Computed values

crystal  theory  interface energy [J/m²]
ScCu on Ga2AsP(001)  r2SCAN  -0.91
ScB2/InAlP2(110) Schottky contact  r2SCAN  0.80
Mo2N/CdSe(0001) Schottky contact  r2SCAN  1.16
MgGa2/AlN(000-1) Schottky contact  r2SCAN  1.61
Hf3Si2 on Cd2SeTe(110)  r2SCAN  0.52
Dy on Ga2AsP(001)  r2SCAN  -3.53
Pd2Ge/F-terminated diamond(111) Schottky contact  r2SCAN  -4.48
TiIr3/AlN(000-1) Schottky contact  r2SCAN  2.07
Hf5Sn3/AlGaSb2(001) Schottky contact  r2SCAN  0.54
LaGa2 on AlGaN2(0001)  r2SCAN  1.17
Au/ZnO(000-1) Schottky contact  r2SCAN  1.05
CaMg2/CdS(0001) Schottky contact  r2SCAN  -2.39
PdAs2/CdS(10-10) Schottky contact  r2SCAN  2.40
Ti5Si3/Si(111) Schottky contact, with segregated In  r2SCAN  1.08
ZrSi/Si(111) Schottky contact, with segregated Ge  r2SCAN  0.83
Ti3Ga/SiGe(001) Schottky contact  r2SCAN  -0.03
TiRu/4H-SiC(0001) Schottky contact  r2SCAN  2.18
ErSi/InP(110) Schottky contact  r2SCAN  -0.49
VSi2/Cd2SeTe(001) Schottky contact  r2SCAN  1.46
VNi2/β-Ga2O3(100) Schottky contact  r2SCAN  1.38
ScGe/GaN(0001) Schottky contact  r2SCAN  -0.11
Nb3Au on diamond(001)  r2SCAN  3.31
ReSi/diamond(110) Schottky contact  r2SCAN  4.16
Y3Si5/Ga2AsP(110) Schottky contact  r2SCAN  -0.07